{"formula": "GaAl4As5", "sg": "Cc", "xc": "r²SCAN+rVV10", "enthalpy of formation [eV per atom]": -0.56}
{"formula": "rhombohedral Eu₃Bi₂Te₂S₄", "sg": "R3̄m, no. 166", "xc": "r²SCAN+rVV10", "enthalpy of formation [eV per atom]": -1.50}